Calculated properties

Formula	Space group	Theory	Bulk modulus B [GPa]
In3Pt4SnY2	P-4m2	DFT (r2SCAN)	119
Zn(NH3)2Se4	P21	r2SCAN+rVV10	19
Mo3Se6Te2W	P-6m2	r2SCAN+rVV10	48
paracostibite cobalt sulfoantimonide	-	DFT (r2SCAN)	116